the aqueous cleavage of the Hf-O bond of Hf(OH)F2-OHf(OH)3 (a cluster model of HfO2) by HF2⁻, 3 further explicit waters, etchant at 1 mol/L, a path on which the metal first binds the new group | PBE0-D3(BJ)/SMD//B3LYP-D4 (remark: this method missed its lab check; includes the metal's uptake of water; the metal may hold too few waters; forms with a further bridge, which can be much lower, were left out) | Gibbs energy of the product complex relative to the separated reactants (25 °C): -151.7 kJ/mol
F⁻-induced scission of the Hf–O bond of Hf(OSiH3)2(OH)-OSiH3 (a model cluster for Hf silicate) in water, extra explicit waters: 3, etchant: 1 M, path: new group binds to the metal first | r²SCAN-D4/SMD//B3LYP-D4 (remark: this method missed its lab check; includes the metal's uptake of water; the metal may hold too few waters; forms with a further bridge, which can be much lower, were left out) | Gibbs energy of the product complex relative to the separated reactants (25 °C): -52.3 kJ/mol
wet-chemical scission of the indium silicate model compound In(OH)2(H2O)–OSi(OH)3 at its In–O linkage by HF combined with H3O⁺ in aqueous medium, 3 extra explicit H2O, [preassociated etchant] = 1 M, via initial coordination of the entering group to the metal | r²SCAN-D4/SMD//B3LYP-D4 (remark: this method missed its lab check; includes the metal's uptake of water; the metal may hold too few waters; forms with a further bridge, which can be much lower, were left out) | Gibbs energy of the product complex relative to the separated reactants (25 °C): -96.8 kJ/mol
Si–Si bond scission in Si(OH)3-Si(OH)3 (Si cluster model) by aqueous HF2⁻, 3 additional explicit H₂O, etchant at 1 mol L⁻¹, associative reaction path | LC-ωPBE-D3(BJ)/SMD//B3LYP-D4 (remark: this method missed its lab check) | Gibbs energy of the product complex relative to the separated reactants (25 °C): -120.3 kJ/mol
the aqueous cleavage of the Y-O bond of YCl2(H2O)-OY(OH)2(H2O) (a cluster model of Y2O3) by HF2⁻, 3 further explicit waters, etchant at 1 mol/L, a path on which the metal first binds the new group | ωB97M-V/C-PCM//B3LYP-D4 (remark: this method missed its lab check; includes the metal's uptake of water; the metal may hold too few waters; forms with a further bridge, which can be much lower, were left out) | Gibbs energy of the product complex relative to the separated reactants (25 °C): -215.9 kJ/mol
the aqueous cleavage of the Si-Ge bond of SiH2(OH)-GeH3 (a cluster model of SiGe) by water (helped by NH3), 3 further explicit waters, etchant at 1 mol/L, associative path | ωB97M-V/C-PCM//B3LYP-D4 (remark: this method missed its lab check) | Gibbs energy of the product complex relative to the separated reactants (25 °C): -56.2 kJ/mol
the aqueous cleavage of the Si-Si bond of Si(SiH3)(OH)2-SiH3 (a cluster model of silicon) by OH⁻, no further explicit waters, etchant at 1 mol/L, associative path | ωB97M-V/SMD//B3LYP-D4 (remark: this method missed its lab check; with so few waters the separated reactants lie too high, so the etchant seems too reactive) | Gibbs energy of the product complex relative to the separated reactants (25 °C): -157.7 kJ/mol
aqueous wet-etch step in which water, with help from H3PO4, breaks the Si-O bond of the low-k OSG model Si(CH3)(OH)2-OSiH3, 3 additional explicit H₂O, etchant at 1 mol L⁻¹, associative reaction path | LC-ωPBE-D3(BJ)/SMD//B3LYP-D4 (remark: this method missed its lab check; a structure keeps a stray imaginary mode) | Gibbs energy of the product complex relative to the separated reactants (25 °C): 30.9 kJ/mol
Si–O bond cleavage in SiF3-OSi(OH)3 (a cluster model of SiO2) by OH⁻ in aqueous solution, 1 additional explicit water molecule(s), etchant 1 mol/L, associative pathway | PBE0-D3(BJ)/SMD//B3LYP-D4 (remark: this method missed its lab check; with so few waters the separated reactants lie too high, so the etchant seems too reactive) | Gibbs energy of the product complex relative to the separated reactants (25 °C): -103.5 kJ/mol
breaking of the Si–N bond by two molecules of aqueous HF in a Si(NHSiH3)(NH2)2-NHSiH3 cluster representing silicon nitride, reactants plus 3 explicit H2O, preformed etchant complex conc. 1 M, associative mechanism | ωB97M-V/SMD//B3LYP-D4 (remark: this method missed its lab check) | Gibbs energy of the product complex relative to the separated reactants (25 °C): -127.9 kJ/mol
the aqueous cleavage of the Zr-O bond of Zr(OSiH3)2(OH)-OSiH3 (a cluster model of a silicate of Zr) by HF, 3 further explicit waters, etchant at 1 mol/L, a path on which the metal first binds the new group | PBE0-D3(BJ)/SMD//B3LYP-D4 (remark: this method missed its lab check; includes the metal's uptake of water; the metal may hold too few waters; forms with a further bridge, which can be much lower, were left out) | Gibbs energy of the product complex relative to the separated reactants (25 °C): -25.6 kJ/mol
aqueous In-P scission with HF as the etching species (In(OH)2(H2O)-PH2 cluster for InP), extra explicit waters: 3, etchant: 1 M, path: new group binds to the metal first | ωB97M-V/SMD//B3LYP-D4 (remark: this method missed its lab check; includes the metal's uptake of water; the metal may hold too few waters) | Gibbs energy of the product complex relative to the separated reactants (25 °C): -4.8 kJ/mol
Si-O scission by H3PO4(aq) in SiF3-OHf(OH)3 (Hf silicate cluster), 3 additional explicit H₂O, etchant at 1 mol L⁻¹, associative reaction path | r²SCAN-D4/SMD//B3LYP-D4 (remark: this method missed its lab check; includes the metal's uptake of water; the metal may hold too few waters; forms with a further bridge, which can be much lower, were left out) | Gibbs energy of the product complex relative to the separated reactants (25 °C): -36.3 kJ/mol
H3O⁺-mediated Si–O bond hydrolysis in Si(OH)2F–OSi(OH)3 (SiO2 cluster model) in aqueous solution, 6 additional explicit H₂O, etchant at 1 mol L⁻¹, associative reaction path | ωB97M-V/C-PCM//B3LYP-D4 (remark: this method missed its lab check; probably too high, as the hydronium must stay beside the bond) | Gibbs energy of the product complex relative to the separated reactants (25 °C): 36.6 kJ/mol
HF-induced Si–O bond scission in Si(CH3)F2–OSiH3 (low-k OSG cluster model) in water, 3 additional explicit H₂O, etchant at 1 mol L⁻¹, associative reaction path | ωB97M-V/C-PCM//B3LYP-D4 (remark: this method missed its lab check) | Gibbs energy of the product complex relative to the separated reactants (25 °C): 36.9 kJ/mol
Ga–O bond-breaking reaction between the Ga silicate model cluster [Ga(OH)3-OSi(OH)3]⁻ and HF2⁻ in aqueous medium, extra explicit waters: 3, etchant: 1 M, path: new group binds to the metal first | PBE0-D3(BJ)/SMD//B3LYP-D4 (remark: this method missed its lab check; continuum solvation is poor at so high a charge; includes the metal's uptake of water; the metal may hold too few waters; forms with a further bridge, which can be much lower, were left out) | Gibbs energy of the product complex relative to the separated reactants (25 °C): 4.0 kJ/mol
the aqueous cleavage of the Si-H bond of SiH2(OH)-H by OH⁻, 3 further explicit waters, etchant at 1 mol/L, associative path | LC-ωPBE-D3(BJ)/SMD//B3LYP-D4 (remark: this method missed its lab check) | Gibbs energy of the product complex relative to the separated reactants (25 °C): -83.0 kJ/mol
aqueous HF2⁻-mediated cleavage of Si-B in SiF3-BH3⁻, a cluster mimicking B-doped silicon, 3 additional explicit H₂O, etchant at 1 mol L⁻¹, associative reaction path | LC-ωPBE-D3(BJ)/SMD//B3LYP-D4 (remark: this method missed its lab check; continuum solvation is poor at so high a charge) | Gibbs energy of the product complex relative to the separated reactants (25 °C): -76.2 kJ/mol
aqueous cleavage of the Si-Si bond of SiH(OSiH3)2-SiH3 (a cluster model of silicon's native oxide) by OH⁻ with N(CH3)4⁺, reactants plus 3 explicit H2O, preformed etchant complex conc. 1 M, associative mechanism | LC-ωPBE-D3(BJ)/SMD//B3LYP-D4 (remark: this method missed its lab check) | Gibbs energy of the product complex relative to the separated reactants (25 °C): -122.2 kJ/mol
Sc-O bond-breaking reaction in wet etching of Sc silicate by aqueous H3PO4 (cluster model Sc(OH)2(H2O)-OSi(OH)3), extra explicit waters: 3, etchant: 1 M, path: new group binds to the metal first | PBE0-D3(BJ)/SMD//B3LYP-D4 (remark: this method missed its lab check; includes the metal's uptake of water; the metal may hold too few waters; forms with a further bridge, which can be much lower, were left out) | Gibbs energy of the product complex relative to the separated reactants (25 °C): -81.6 kJ/mol
B–N bond cleavage in B(NH2)2–NHB(NH2)2 (cluster model of BN) by aqueous HF2⁻, 3 additional explicit H₂O, etchant at 1 mol L⁻¹, associative reaction path | LC-ωPBE-D3(BJ)/SMD//B3LYP-D4 (remark: this method missed its lab check) | Gibbs energy of the product complex relative to the separated reactants (25 °C): -10.0 kJ/mol
the aqueous cleavage of the B-O bond of B(OH)2-OSi(OH)3 (a cluster model of borosilicate glass) by HF, 4 further explicit waters, etchant at 1 mol/L, associative path | ωB97M-V/C-PCM//B3LYP-D4 (remark: this method missed its lab check) | Gibbs energy of the product complex relative to the separated reactants (25 °C): 20.7 kJ/mol
the aqueous cleavage of the Ga-Sb bond of GaCl2(H2O)-SbH2 (a cluster model of GaSb) by H3PO4, 3 further explicit waters, etchant at 1 mol/L, a path on which the metal first binds the new group | LC-ωPBE-D3(BJ)/SMD//B3LYP-D4 (remark: this method missed its lab check; includes the metal's uptake of water; the metal may hold too few waters) | Gibbs energy of the product complex relative to the separated reactants (25 °C): -4.6 kJ/mol
the aqueous cleavage of the Si-H bond of Si(OSiH3)(SiH3)2-H (a cluster model of silicon's native oxide) by HF with H3O⁺, 3 further explicit waters, etchant at 1 mol/L, its parts already together, associative path | ωB97M-V/C-PCM//B3LYP-D4 (remark: this method missed its lab check) | Gibbs energy of the product complex relative to the separated reactants (25 °C): -64.8 kJ/mol